Computed values

crystal	symmetry	system	theory	remark	result
SnZrS<sub>4</sub>	C2/m, No. 12	two-dimensional crystal, 2 monolayers	PBE+D3(BJ)	-	IP 6.5 eV
Ge5Si3C4	Pm	neutral C vacancy (site 4 of 4), 24-atom cell	GGA-PBE	-	mean radial displacement of the defect's first coordination shell (positive outward) -0.195 Å; maximum host-atom displacement 0.967 Å
EuGe2-type calcium disilicide	-	(11-20)-oriented surface, 7.7 Å slab	LDA	-	D(E) averaged from about 0.2 eV below to about 0.2 eV above E<sub>F</sub> 0.376 states/eV per atom
ZrSeTe	P3m1, No. 156	neutral selenium self-interstitial, pure-element reservoirs, 27-atom supercell	LDA	-	defect formation enthalpy ΔH<sub>f</sub> 2.0 eV
AgMo	P2<sub>1</sub>/m, No. 11	(010)-oriented surface, 12.3 Å slab	MACE-MPA-0 (machine-learned potential)	-	surface energy per unit area 1.6 J/m²
Ag<sub>3</sub>Au	P-6m2, No. 187	-	GGA-PBE	-	D(E) averaged from about 0.4 eV below to about 0.4 eV above E<sub>F</sub> 0.296 states/eV per atom
ZrPtSi	Pnma	Cu substituting for Pt, 1 in 8	GGA-PBE	-	a-axis lattice constant 6.631 Å; b lattice parameter 3.925 Å; length of lattice vector c 7.589 Å; ⟨d⟩ from the doped site to its 4 NNs 2.491 Å; ΔV/V (per-atom volumes) -0.533 %
Zn<sub>6</sub>S<sub>2</sub>Se<sub>3</sub>Te	Pm, No. 6	-	mBJ	-	calculated width of the largest electronic gap close to E<sub>F</sub> 2.148 eV; calculated ε(lowest unoccupied) − ε(highest occupied) 2.148 eV
RhPtCu6	P-6m2	neutral Cu vacancy (site 2 of 2), 24-atom cell	GGA-PBEsol	-	mean radial displacement of the defect's first coordination shell (positive outward) -0.021 Å; maximum host-atom displacement 0.086 Å
ordered PbS<sub>0.8</sub>Se<sub>0.2</sub>	R-3m, No. 166	(11-20)-oriented surface, 4.2 Å slab	GGA-PBEsol	-	avg. NN distance r<sub>NN</sub> 2.711 Å; film thickness measured between the outermost atomic centers 2.048 Å; minimum nearest-neighbour distance 2.695 Å
ordered Sn<sub>0.25</sub>Si<sub>0.75</sub>	R3m, No. 160	(11-20)-oriented surface, H-terminated 6.0 Å slab	GGA-PBEsol	-	calculated smallest direct gap 1.373 eV
silicon arsenide (SiAs)	-	two-dimensional crystal	GGA-PBEsol	-	conduction band minimum below the vacuum level 3.8 eV
SnSe2	-	sheet	r2SCAN+rVV10	-	conduction band minimum below the vacuum level 5.2 eV
Ga2Al3	Immm	(010) surface, 4.1 Å film	GGA-PBEsol	-	avg. NN distance r<sub>NN</sub> 2.751 Å; film thickness measured between the outermost atomic centers 2.265 Å; minimum nearest-neighbour distance 2.741 Å
CuSb<sub>2</sub>GaSe<sub>5</sub>	P3m1, No. 156	two-dimensional crystal, 1-layer	LDA	doubtful	work function Φ 4.9 eV
germanium(IV) sulfide (GeS<sub>2</sub>)	-	two-dimensional crystal	HSE	-	calculated width of the largest electronic gap close to E<sub>F</sub> 2.541 eV; calculated ε(lowest unoccupied) − ε(highest occupied) 2.541 eV